Computed values

| Compound | Symmetry | System | observed | Theory | Remark | Result |
|---|---|---|---|---|---|---|
| ZrHf₂Se₂S₄ | - | ultrathin sheet | - | DFT-r2SCAN | - | ionization energy 6.18 eV |
| Ge₂Bi₂Se₅ | P3̄m1 | ultrathin sheet, 1L nanosheet | - | r2SCAN+rVV10 | - | ionization energy 5.62 eV |
| Al₃PSb₂ | I4̄m2 | Se incorporated on the P sublattice (Se_P), site fraction 1/5 | - | DFT-PBEsol | - | lattice constant a 4.243 Å; lattice constant c 17.57 Å; mean distance from the doped site to its 4 nearest neighbours 2.612 Å; change in volume per atom 1.109 % |
| MnP-type palladium monogermanide | - | Si incorporated on the Ge sublattice (Si_Ge), x_Si = 12.5% | - | DFT-PBE | doubtful: differences from other cells or methods may come from unequal k-meshes, smearings or other settings | density of states within about 0.4 eV of the Fermi level 0.306 states/eV per atom |
| Pt₃VSe₈ | P3̄m1 | - | - | PBE+D3(BJ) | - | formation energy -0.40 eV/atom |
| rutile-type vanadium(II) fluoride (001) surface | - | 8.2 Å thick | - | DFT-PBE | - | mean distance to the nearest neighbour 2.046 Å; distance between the film's outermost nuclei 6.417 Å; shortest distance between two atoms 2.021 Å |
| ZrTiN2 | R-3m | - | - | DFT-PBE | - | density of states within about 0.4 eV of the Fermi level 0.411 states/eV per atom |
| zinc blende gallium(III) nitride (110) surface | F4̄3m | 9.5 Å thick | GaN (wurtzite, P63mc): electron affinity 4.1 eV (298 K) | DFT (LDA) | - | electron affinity 4.56 eV |
| Mo₃WSe₈ | Pmm2 | neutral W antisite on the Mo site (W_Mo) (site 1 of 3), 24-atom simulation cell | - | HSE06@PBE | - | theoretical widest gap near the Fermi level 1.218 eV; theoretical gap between filled and empty levels 1.218 eV |
| Ni₂GeSi | Pmn2₁ | - | - | optB88-vdW | - | volume 13.2 Å³/atom |
| zinc blende SiSn | - | - | - | DFT-r2SCAN | - | shear modulus (Hill average) 42.37 GPa; Young's modulus (Hill average) 104.0 GPa; elastic constant C11 104.8 GPa; elastic constant C12 43.09 GPa; elastic constant C44 52.42 GPa; Poisson's ratio (Hill average) 0.228 |
| Ni₂Fe₃ | C2/m | - | Fe0.6Ni0.4 (alloy, Fm-3m): ordered moment 2.44 μB (polycrystal, for Fe, 298 K, disordered, neutron scattering) | DFT-PBEsol | - | density of states within about 0.2 eV of the Fermi level 1.136 states/eV per atom; largest spin moment on one atom 2.506 μB |
| SnZrGe₂O₈ | C222 | - | - | rigid-ion Morse (force field) | - | bulk modulus 208 GPa |
| beta-gallia (100) surface | C2/m | 18.2 Å thick | - | PW91 | - | ionization energy 7.06 eV |
| AlGaP₂ (112̄0) surface | P3m1 | 5.7 Å thick | - | DFT (LDA) | - | mean distance to the nearest neighbour 2.312 Å; distance between the film's outermost nuclei 4.185 Å; shortest distance between two atoms 2.279 Å |
| Si₂CGe | R3m | Sb incorporated on the Ge sublattice (Sb_Ge), site fraction 1/7 | - | DFT-PBE | - | density of states within about 0.4 eV of the Fermi level 0.230 states/eV per atom |
| NbTaLi₂O₆ (112̄0) surface | R3̄ | 5.2 Å thick | - | DFT-PBE | - | distance between the film's outermost nuclei 4.782 Å; shortest distance between two atoms 1.782 Å |
| indium monoselenide | - | Zn incorporated on the In sublattice (Zn_In) in a sheet, site fraction 1/24 | - | DFT-PBE | doubtful: a missing or small moment may come from starting with too little spin, or none | net spin moment of the cell 0.000 μB; largest spin moment on one atom 0.000 μB |
| Li₃Na₃Sb₂ | P3m1 | - | - | DFT-PBE | - | formation energy -0.48 eV/atom |
| layered lithium cobaltate | - | neutral Co antisite on the Li site (Co_Li), biaxial ε∥ = +2% on (0001), 28 atoms/cell | - | DFT-PBE | - | net spin moment of the cell 2 μB; largest spin moment on one atom 1.809 μB |
| Ti | Fm-3m | (110) surface, 10.0 Å film | Ti (P63/mmc): mean surface energy 1.7 J/m² | SCAN | doubtful: it includes the strain energy of another functional's geometry | surface energy 2.06 J/m2 |
| MnMgSeTe | Pm | Bi incorporated on the Mn sublattice (Bi_Mn), site fraction 1/8 | - | DFT-HSE06 | doubtful: the moment doesn't fit the electron count, so bands are partly filled on this k-mesh | net spin moment of the cell 5 μB; largest spin moment on one atom 4.486 μB |
| HgZnMgTe₃ (100) surface | Imm2 | 11.2 Å thick | - | PET-OMAD-S (machine-learned potential) | - | surface energy 0.26 J/m2 |
| CuAu-I-type Ga₂SbAs | - | - | - | DFT-PBEsol | - | volume 25.6 Å³/atom |